Calculated properties

1. CuTi2O5 in C2/c: derived from the RPA on the spins' coupling (on r2SCAN+U's orbitals) ΔE_RPA = E(FM) − E(lowest antiparallel order) 10 meV per magnetic atom
2. CuIn2GeO6 in P21/c: r2SCAN+rVV10 density 7.11 g/cm3, energy above the convex hull of competing phases 44 meV per atom, cohesive energy 4.71 eV atom⁻¹
3. BeW2N4 in R3m, #160, (10-14) surface: r2SCAN (remark: may be polar) specific surface energy 2.6 J m-2
4. Ca3Mn2Si4O14 in C2/c, #15: r2SCAN+U (remark: not an altermagnet) degree of spin polarisation of a current flowing in the best direction 0.00 %, max. AM spin splitting 0.00 eV, mean altermagnetic band splitting 0.000 eV
5. Fe2GeSi in P21: r2SCAN density 7.43 g/cm3, energy above the convex hull of competing phases 125 meV per atom, cohesive energy 4.52 eV atom⁻¹, DOS at EF 0.38 per eV per atom
6. Sr2CaH6 in Pnma: r2SCAN reaction energy for H2 evolution 1.96 eV per molecule, mass loss as H2 in the first decomposition step 2.73 %
7. Nb2Fe in I4/mmm, #139: r2SCAN elastic shear modulus 54 GPa, Young's modulus 147 GPa
8. CsAgS in P4/nmm: r2SCAN elastic shear modulus 12 GPa, Young's modulus 31 GPa
9. SrI2 (strontium iodide) in P42/mnm, #136: diffusion Monte Carlo on cohesion (with LDA's fixed nodes) diffusion Monte Carlo cohesive energy 3.46 eV atom⁻¹; vs measured: SrI2 (Pbca): cohesive energy 234.3 kcal/mol, or 3.387 eV per atom (298 K)
10. Zr2RuO6 in I4/mmm, #139: r2SCAN total magnetic moment per atom 0.0 Bohr magnetons per atom
11. Cr2CoGa in F-43m: r2SCAN total magnetic moment per atom 0.0 Bohr magnetons per atom
12. tetragonal sodium borohydride in P42/nmc, #137: r2SCAN K0 22 GPa; vs measured: bulk modulus 22.2 GPa (tetragonal)
13. Fe21Ti9O40 in P1, #1: r2SCAN+U energy above the convex hull of competing phases 15 meV per atom
14. ordered Rb0.5Li0.5NO3 in P-4m2, #115: GW (G0W0@r2SCAN) calculated bandgap energy 8.7 eV
15. Cu3MnGa2Se6 in Fdd2, #43: r2SCAN K0 66 GPa
16. Nb5N2 in C2221, #20: r2SCAN volume 14 Å^3/atom